Simulation summary

rev-vdW-DF2 predicts that an ordered monolayer of the thiol C12H23F3S (R-SH → RS* + ½ H2, R = 12,12,12-trifluorododecyl) on bare Mo(110) surface (molecular coverage 4.77 nm⁻², 1 per periodic cell) has a number of gauche defects in the chains of 0 per cell, a mean number of surface anchoring bonds of 4 per molecule and an average S–Mo bond length (molecule–surface) of 2.59 angstrom.